Simulation summary

## HfZrSc$_{2}$Ga$_{4}$Sb$_{4}$ [I4mm]
GGA-PBEsol results
bulk modulus B$_{0}$: 81 GPa

## MnZnP$_{2}$O$_{7}$ [C2]
GGA-PBEsol results
bulk modulus B$_{0}$: 129 GPa

## LaLuO$_{3}$ [P-6m2]
GGA-PBEsol results
bulk modulus B$_{0}$: 110 GPa

## Sc$_{2}$N [P6$_{3}$mc]
MACE-MPA-0 (machine-learned potential) results
bulk modulus B$_{0}$: 94 GPa

## LuAlTa2O8 [P2/m]
GGA-PBEsol results
bulk modulus B$_{0}$: 208 GPa

## Ti$_{2}$CrMo$_{3}$ [R-3m]
GGA-PBEsol results
bulk modulus B$_{0}$: 208 GPa

## AuCu$_{2}$ [Immm]
PET-OMAD-S (machine-learned potential) results
bulk modulus B$_{0}$: 154 GPa

## HgInSbSe [R3m]
r²SCAN results
bulk modulus B$_{0}$: 43 GPa

## Zr$_{2}$NbB$_{6}$ [P6/mmm]
GGA-PBEsol results
bulk modulus B$_{0}$: 266 GPa

## NbRuSi [P-6m2]
HSE results
bulk modulus B$_{0}$: 249 GPa

## Sc$_{2}$MgSe$_{4}$ [R3m]
GGA-PBEsol results
bulk modulus B$_{0}$: 58 GPa

## AgCu2In [Ama2]
GGA-PBEsol results
bulk modulus B$_{0}$: 118 GPa